First-principles data

rhombohedral bismuth(III) sulfide (R-3m), uniaxial strain ε = -2% along [11-20] | PBE+D3(BJ) | c-axis length: 27.56 Å | volumetric mass density: 6.768 g/cm³ | mean NN distance: 2.767 Å | shortest S–neighbor distance in the first coordination shell: 2.720 Å | largest S–ligand distance in the first coordination shell: 2.962 Å | average transverse strain: 0.650 %; vs expt.: unstrained Bi2S3 (bismuthinite, Pnma): density 6.78 g/cm³ (natural mineral)
ZrTaN2 (P-6m2), -0.75% uniaxial strain along [11-20] | DFT (PBE) | c-axis length: 5.593 Å | volumetric mass density: 11.03 g/cm³ | mean NN distance: 2.227 Å | shortest Zr–neighbor distance in the first coordination shell: 2.293 Å | largest Zr–ligand distance in the first coordination shell: 2.299 Å | average transverse strain: 0.177 %